Computed values

When gaseous PtMe2(PMe3) (name: dimethyl(trimethylphosphine)platinum) is calculated with ωB97M-V//ωB97X-D3(BJ), the contribution of carbon 2p atomic orbitals to the molecular orbital holding the excess electron in the relaxed anion is 30 %, the contribution of platinum 5d atomic orbitals to the molecular orbital holding the excess electron in the relaxed anion is 25 %, the contribution of platinum 6s atomic orbitals to the molecular orbital holding the excess electron in the relaxed anion is 16 %, the contribution of carbon 2s atomic orbitals to the molecular orbital holding the excess electron in the relaxed anion is 7 %, the contribution of phosphorus 3p atomic orbitals to the molecular orbital holding the excess electron in the relaxed anion is 6 % and the residual weight of the relaxed anion's extra-electron orbital after projecting out the occupied free-atom shells is 14 %.